We ran HISS on an N dangling bond (backed by two Si) near the interface of Si3N4 on Si(001) (4.1 Å into the amorphous Si3N4 from interface 2, total charge 0, reaction: N• + H2 → N-H + H) (remark: one path at one site in one model; the start was held apart, and is no minimum; the H2 is bound to the site; the released atom ends up bonded, not free; a doubtful saddle; no saddle lies above both ends; a carrier stays in the bands, so the reacting atoms have another charge; not checked against measurements) and found that its forward barrier is 0.00 eV.
We ran optB88-vdW//r²SCAN+rVV10 on the reaction [C6H17N2Si]* + Hf(NMe2)4 → NMe2* + [C6H17N2Si]Hf(NMe2)3* (Hf(NMe2)4 = tetrakis(dimethylamido)hafnium) at a full inhibitor layer of bis(dimethylamino)dimethylsilane (bound by SiMe2(NMe2)2 → SiC6H17N2* + ½ H2; 1.9 per nm²) on bare ruthenium(0001) (1.57 nm² cell) (remark: not checked against measurements; from a constrained structure, not a true saddle) and found that its transition-state energy (relative to the separated reactants) is 1.79 eV and its activation barrier (from the adsorbed state) is 2.67 eV.
We ran r²SCAN ΔSCF on r²SCAN+rVV10 geometries on an O atom (bonded to C, and to Si of the surface) of intact adsorbed EtCOOH on Si(100)-p(2×2) (clean, buckled dimers) (coverage 0.85 per nm²) (remark: not checked against measurements) and found that its core-level O 1s binding-energy shift (relative to O bonded to C in gaseous EtCOOH) is -1.93 eV, its initial-state part of the O 1s shift (relative to O bonded to C in gaseous EtCOOH) is 0.93 eV and its final-state (screening) part of the O 1s shift (relative to O bonded to C in gaseous EtCOOH) is -2.86 eV.
When an H atom in an interstitial position near the boundary between monoclinic HfO2(001) and amorphous SiO2 (2.3 Å into the monoclinic HfO2 from interface 2, bonded to 1 O at charge +1, bonded to 2 Hf at charge -1) is calculated with HSE06 (remark: one site in one model; its depth differs with its charge; this method missed its lab check), the effective correlation energy U (charge 0) is -4.19 eV.
We ran rev-vdW-DF2 on dissociation of adsorbed Al(C2H5)Cl2 into Al(C2H5)Cl* and Cl* on Al-terminated RuAl(100) and found that its Al-Cl distance in the transition state (breaking bond) is 3.95 Å, its magnitude of the transition state's imaginary frequency (rigid slab) is 15 cm-1, its net Bader charge on the adsorbate in the transition state is -0.54 e and its zero-point correction to the forward barrier is -0.01 eV.
When the acid dissociation equilibrium [Ce(H2O)8]³⁺ ⇌ [Ce(OH)(H2O)7]²⁺ + H⁺ in water is calculated with ωB97M-V/C-PCM//B3LYP-D4 with no outer waters and a literature proton hydration energy (remark: the same calculation in ωB97M-V/SMD missed its lab check), the pKa at 25 °C is -0.6.
When the H-C pair (H(i)–C(Si)) in β-N4Si3 (net spin 0 μB at charge +1 and 1 μB at charge 0) is calculated with HISS (remark: one charge is never the lowest (negative U)), the mass-weighted displacement ΔQ between the charge states (+1/0) is 1.29 amu^½ Å and the largest displacement of an atom between the charge states (+1/0) is 0.77 Å.
When an O atom (bonded to 3 Ga; 3.38 Å from the defect) at interstitial H (charge +1; as a hydroxyl; nearest metals Ga at 2.3 Å, In at 2.5 Å, Ga at 2.7 Å, Ga at 2.8 Å and In at 3.1 Å) in amorphous In-Ga oxide (In:Ga = 1:2) is calculated with HSE06 on r²SCAN geometries (remark: such values missed their lab check; a learned potential made the glass; the sign means little, as η is near 1), the quadrupole coupling C_Q of ¹⁷O is 4.80 MHz.
When the reaction CHCHCHCCHO* → CHCHCHCCO* + H* on Cu(111) is calculated with rev-vdW-DF2 (remark: not checked against measurements), the reaction energy (each species adsorbed separately) is 0.45 eV.
We ran r²SCAN+rVV10 on monoclinic (P21/c) Hf0.5Zr0.5O2 with Y on 3.12% of the cation sites, Sc on 3.12% of the cation sites and compensating vacancies on 1.56% of the O sites (stress-free, one quasi-random Hf15Zr15YScO63 cell) and found that its mean static permittivity (at fixed strain) is 18.2, its lowest principal static permittivity (at fixed strain) is 15.2, its middle principal static permittivity (at fixed strain) is 19.0 and its highest principal static permittivity (at fixed strain) is 20.4.
When an O atom (neighbours Ga at 1.86 Å (which has 4 O), In at 2.03 Å (4 O), Zn at 2.14 Å (4 O); 2.02 Å from the defect) at an O vacancy holding one H (charge +1; as H on metal; the missing O was bonded to 1 In, 2 Ga and 1 Zn; nearest metals Ga at 2.0 Å, Ga at 2.0 Å, Zn at 2.1 Å, In at 2.4 Å and Zn at 3.7 Å) in underdense amorphous InGaZnO4 of density 5.24 g/cm³ is calculated with LAK ΔSCF on r²SCAN geometries (remark: not checked against measurements; a learned potential made the glass; the structure isn't a minimum in HSE06; without the cell's charged background, about 0.2 eV higher per unit of positive charge), the core-level O 1s binding-energy shift (relative to its element's mean in the defect-free film) is -0.11 eV.
We ran r²SCAN with a full core hole on an O atom (neighbours Ga at 1.86 Å (which has 4 O), Ga at 1.98 Å (4 O), Zn at 2.06 Å (4 O), Zn at 2.08 Å (4 O); 3.01 Å from the defect) at an O vacancy (charge 0; the missing O was bonded to 2 Ga and 1 Zn; nearest metals Ga at 1.3 Å, Ga at 1.7 Å, Zn at 2.3 Å, Ga at 3.1 Å and Zn at 3.1 Å) in amorphous In-Ga-Zn-O (In:Ga:Zn = 1:3:6) (1 eV broadening, energy scale calibrated to ZnO's measured peak) (remark: such values missed their lab check; a learned potential made the glass) and found that its onset of the O K-edge absorption (where the cross-section reaches 0.25 Mb) is 532.98 eV, its centroid of the O K-edge absorption (over 528 to 548 eV) is 538.56 eV, its peak energy of the O K-edge absorption (1st of 2 peaks) is 534.7 eV and its peak energy of the O K-edge absorption (2nd of 2 peaks) is 538.3 eV.
We ran ωB97X-D3(BJ) on the gas-phase reaction Al(CH3)3 + HCl → Al(CH3)2Cl + CH4 and found that its Al-C distance (reacting bond in the first reactant) is 1.96 Å, its Al-C Mayer bond order (reacting bond in the first reactant) is 1.05, its Hirshfeld charge on the Al in the first reactant is 0.59 e, its H-Cl distance (reacting bond in the second reactant) is 1.28 Å and its H-Cl Mayer bond order (reacting bond in the second reactant) is 0.99.
We ran ωB97M-V/SMD//B3LYP-D4 on the second intermediate in the aqueous cleavage of the Ge-Si bond of Ge(OH)2F-SiH3 (a cluster model of SiGe) by water (3 further explicit waters, in pure water, associative path; at this point: with the bond broken and a new group on the center) and found that its intrinsic atomic orbital charge on the central Ge is 1.84 e and its intrinsic atomic orbital charge on the leaving Si is -0.21 e.
We ran harmonic transition-state theory on rev-vdW-DF2 on the reaction CH2CHCH2O* + O* → CHCHCH2O* + OH* on Co(0001) (remark: this method missed its lab check on barriers) and found that its log10 of the forward rate constant in s⁻¹ (200 °C, per site at unit coverages) is 1.4, its log10 of the forward rate constant in s⁻¹ (300 °C, per site at unit coverages) is 3.5, its log10 of the forward rate constant in s⁻¹ (400 °C, per site at unit coverages) is 4.9 and its log10 of the backward rate constant in s⁻¹ (300 °C, per site at unit coverages) is 6.1.
When the gas-phase dissociative ionization e⁻ + MeNO2 → CH2NO2 + H⁺ + 2 e⁻ (parent molecule: nitromethane) is calculated with r²SCAN-D4//ωB97X-D3(BJ), the thermochemical threshold energy at 0 K is 17.65 eV.